In the lab, ZnS (F-43m) shows a band gap of 3.6 eV (sphalerite). When zinc-blende ZnS is calculated with DFT-HSE06, the calculated minimum vertical band gap is 3.278 eV and the ΔE (vs. P3m1 phase) is -0.59 meV atom⁻¹.
When SrLaVO₄ (Cmcm) is calculated with SevenNet-0 (machine-learned potential), the ΔE (vs. Cmmm phase) is 2.95 meV atom⁻¹.
When MgPt₂ (Fd-3m) is calculated with EAM (force field) (remark: without LO-TO splitting), the highest optical phonon frequency at Γ is 294 cm^-1.
When In₅AuAlN₇ (R3m) is calculated with vdW-DF2, the D(E) averaged from about 0.4 eV below to about 0.4 eV above E_F is 0.215 states/eV per atom.
When Nb₈Ga (I4/mmm) is calculated with DFT-r2SCAN, the cell volume per atom is 18 Å³/atom.
We ran MACE-MPA-0 (machine-learned potential) on Sr₄Ni₃As (Pmm2) (remark: without LO-TO splitting) and found that its highest optical phonon frequency at Γ is 209 cm^-1.
We ran DFT-HSE06 on InAl₂B₂As₅ (P1) (P1-type order, 50% pairs of dissimilar atoms) and found that its ΔE relative to the Cm ordered structure (37% unlike pairs) is 11.23 meV atom⁻¹.
We ran PBEsol+DMFT on Ca₂NiN₂ (C2/m) (-0.5% axial strain in the [010] direction) and found that its largest lasting magnetic moment of any d shell in the paramagnetic regime is 0.056 Bohr magnetons and its max. instantaneous d moment is 1.042 Bohr magnetons.
We ran LDA+U on monoclinic Na₂Co₂TeO₆ and found that its net magnetization is 0.5 μ_B/atom.
When Zn₂B₂SiO₇ (P-42₁m) is calculated with SCAN (remark: doubtful: it includes the strain energy of another functional's geometry), the heat of formation is -2.4 eV per atom.
We ran DFT-r2SCAN on LiLuCl₄ (I4₁/a) ((100) in-plane biaxial strain of +2.4%, no out-of-plane cell relaxation) (remark: doubtful) and found that its hole conductivity effective mass (directional harmonic mean) is 1.125 m_0.
We ran PET-OMAD-S (machine-learned potential) on Cs₂TeCl₄Br₂ (I4/mmm) and found that its heat of formation is -1.3 eV per atom.
When FePt₃Mg₂ (P4/mmm) is calculated with HSE12s, the D(E) averaged from about 0.2 eV below to about 0.2 eV above E_F is 0.333 states/eV per atom, the spin polarisation in the vicinity of the Fermi level is -23.98 % and the maximum local spin moment is 3.962 Bohr magnetons.
When CIN (R3m) is calculated with SevenNet-0+D3(BJ) (machine-learned potential), the cell volume per atom is 25 Å³/atom.
When BaMgLa2O5 (Immm) is calculated with DFT-r2SCAN, the calculated minimum vertical band gap is 3.283 eV.
When HfTa₂CrC₃ (R3m) (in the unit cell of HfTa₂NbC₃) is calculated with DFT-r2SCAN, the D(E) averaged from about 0.2 eV below to about 0.2 eV above E_F is 0.260 states/eV per atom, the spin polarisation in the vicinity of the Fermi level is 29.44 % and the maximum local spin moment is 2.727 Bohr magnetons.